rhombohedral Sb2S2Se in R-3m, under biaxial strain of -1.5% in the (0001) plane | PET-MAD-S 1.6+D3(BJ) (machine-learned potential) (remark: without LO-TO splitting) | highest phonon wavenumber at q = 0 (without LO–TO splitting): 293 cm-1
Mn2AlB2 MAB phase | DFT-PBEsol (remark: without LO-TO splitting) | highest phonon wavenumber at q = 0 (without LO–TO splitting): 924 cm-1
monoclinic ordered NaInTe0.5Se1.5 in C2 | DFT-PBEsol (remark: without LO-TO splitting) | highest phonon wavenumber at q = 0 (without LO–TO splitting): 211 cm-1
tetragonal InAl2P2As in I-4m2, -2.4% axial strain in the [110] direction | DFT-PBEsol (remark: without LO-TO splitting) | highest phonon wavenumber at q = 0 (without LO–TO splitting): 424 cm-1
rhombohedral RbAu3Si in R3m, +1.5% equibiaxial strain in (11-20), other strain components zero | N12 (remark: without LO-TO splitting) | highest phonon wavenumber at q = 0 (without LO–TO splitting): 285 cm-1
tetragonal Al3P2As in I-4m2 | MACE-MPA-0 (machine-learned potential) (remark: without LO-TO splitting) | highest phonon wavenumber at q = 0 (without LO–TO splitting): 427 cm-1
orthorhombic BaTl2Se4 in Cccm | DFT-r2SCAN (remark: without LO-TO splitting) | highest phonon wavenumber at q = 0 (without LO–TO splitting): 206 cm-1
CaMgVI6 in P312, +1% biaxial strain in the (0001) plane | r²SCAN+D3(BJ) (remark: without LO-TO splitting) | highest phonon wavenumber at q = 0 (without LO–TO splitting): 223 cm-1
L10 AuCu in P4/mmm | AM05 (remark: without LO-TO splitting) | highest phonon wavenumber at q = 0 (without LO–TO splitting): 204 cm-1
InAlGe2 in P4/mmm | DFT (LDA) (remark: without LO-TO splitting) | highest phonon wavenumber at q = 0 (without LO–TO splitting): 201 cm-1
rhombohedral Na3PSe3S in R3m | DFT-r2SCAN (remark: without LO-TO splitting) | highest phonon wavenumber at q = 0 (without LO–TO splitting): 529 cm-1
monoclinic Zn3Al in C2/m, under biaxial strain of +2% in the (010) plane | SevenNet-0 (machine-learned potential) (remark: without LO-TO splitting) | highest phonon wavenumber at q = 0 (without LO–TO splitting): 187 cm-1
tetragonal ordered Cd0.5Hg0.25Zn0.25Te in P-4m2 | PET-OMAD-S (machine-learned potential) (remark: without LO-TO splitting) | highest phonon wavenumber at q = 0 (without LO–TO splitting): 177 cm-1
hexagonal YPd2Al in P63/mmc, under 3 GPa | HSE12 (remark: without LO-TO splitting) | highest phonon wavenumber at q = 0 (without LO–TO splitting): 294 cm-1
hexagonal NbSe in P63/mmc, in the NbS lattice | DFT-r2SCAN (remark: without LO-TO splitting) | highest phonon wavenumber at q = 0 (without LO–TO splitting): 298 cm-1
monoclinic SnTaNbO6 in Cm, +1% equibiaxial strain in (001), other strain components zero | DFT-HSE06 (remark: doubtful: a control may not isolate what it is meant to, or may not be quite as described; without LO-TO splitting) | highest phonon wavenumber at q = 0 (without LO–TO splitting): 896 cm-1